First-principles data

Crystal, Symmetry, Case, Functional, Result
TaMnB2, Amm2, -, PW91, electronic density of states near the Fermi level (within about 0.2 eV) 0.563 states/eV per atom; Fermi velocity averaged over the Fermi surface 3.040 10⁵ m/s
bcc In, -, -, PBEsol+SOC, electronic density of states near the Fermi level (within about 0.2 eV) 0.466 states/eV per atom; Fermi velocity averaged over the Fermi surface 14.86 10⁵ m/s; stiffness matrix element C11 42.12 GPa; stiffness matrix element C12 44.71 GPa; stiffness matrix element C44 11.15 GPa
Ir3Al, Pm-3m, on the lattice of Ir3In, DFT-r2SCAN, electronic density of states near the Fermi level (within about 0.2 eV) 1.112 states/eV per atom; Fermi velocity averaged over the Fermi surface 3.119 10⁵ m/s
intermetallic InBi, Fm-3m, -, DFT (LDA), electronic density of states near the Fermi level (within about 0.2 eV) 0.620 states/eV per atom; Fermi velocity averaged over the Fermi surface 11.25 10⁵ m/s